First-principles data

[HSE06] diamond (carbon), point defect Li(C), lowest-energy structure taken separately for each charge (remark: the spin is unsure): lowest principal value of the force dipole tensor at defect charge q = +1, Fermi level at the top of the valence band (positive when it dilates the crystal) = 3.5 eV, intermediate principal value of the elastic dipole tensor (positive = expansive) for charge state +1, Fermi level at the VBM = 22.4 eV, most positive principal value of the elastic dipole tensor for charge state +1, Fermi level pinned at the VBM (positive for an expansive defect) = 22.4 eV
[r2SCAN+rVV10] unpassivated, adsorbate-free Si(001) surface, 2×1, reaction AsH3(g) → AsH2* + H* (dissociative adsorption; AsH2 goes to the Si atom and H to the Ge atom) at the two atoms of one dimer (bare Si and bare Ge), cell cross-section 2.36 nm² parallel to the surface (remark: this method missed its lab check on barriers): forward reaction barrier from the adsorbed state = 0.72 eV, transition-state energy relative to the separated reactants = -0.36 eV, reverse activation barrier Ea(rev) = 1.73 eV
[r2SCAN+rVV10//rev-vdW-DF2] dissociation of adsorbed CH3CH2OH into adsorbed CH3CHOH and H on Br-precovered Mo(110) (5.3 Br atoms per nm²), 1.12 nm² of surface per periodic cell (remark: the same calculation in rev-vdW-DF2 missed its lab check on clean surfaces' barriers; the barrier may be too high, as the path starts above the reactants' lowest state; the layer rearranges into a higher form than its reference, and a lower one may exist; any barrier to entering the layer is left out): apparent activation energy relative to the gas-phase reactant = 0.07 eV
[PBEsol] polar orthorhombic (Pca21) ZrO2 with Ba on 3.12% of the cation sites and compensating vacancies on 1.56% of the O sites, (001) film at +1% biaxial strain, one quasi-random Zr31BaO63 cell, uniform polarization reversal with oxygen crossing the cation planes, through Pbcm (remark: the same calculation in r2SCAN+rVV10 missed its lab check; real films switch at far lower fields): homogeneous-switching coercive field from the path's steepest slope, forward = 15.0 MV/cm, intrinsic coercive field from max. dE/dP along the path, backward switching = 14.7 MV/cm